Q: What does r2SCAN on HSE06 geometries give for the F_i-B_Si complex in 4H-SiC (4H polytype, charge -1, spin 1/2, on the quasi-cubic site of Si, about C1 symmetry, nucleus: Si with 4 C at 1.80 to 1.91 Å, 1.8 Å from the atom with the most spin) (remark: this charge is never the stable one; the isotropic part lacks core polarization)?
A: The isotropic ²⁹Si hyperfine coupling a is -9.42 MHz and the axial ²⁹Si hyperfine coupling b (A∥ = a + 2b) is -2.79 MHz.

Task: estimate the HSE06 hybrid DFT result for the Te_Si-Sb_Si complex in diamond cubic Si in Fd-3m, #227 (charge 0, spin 1/2, about C3v symmetry, nucleus: Si with 4 Si at 2.36 Å, 4.46 Å from the atom with the most spin, mean of 3 alike) (remark: the cell is far too small for this state; the isotropic part lacks core polarization).
Answer: isotropic ²⁹Si hyperfine coupling a -21.6 MHz and axial ²⁹Si hyperfine coupling b (A∥ = a + 2b) 0.12 MHz